* S-doped Σ9 (114)[1-10] symmetric tilt grain boundary in fcc Rh, substitutional at Rh site, 0.82 solute atoms/nm²: r²SCAN shortest S-Rh distance 2.27 Å, Bader charge of the S solute -0.33 e, expansion normal to the boundary, relative to the clean one 0.04 Å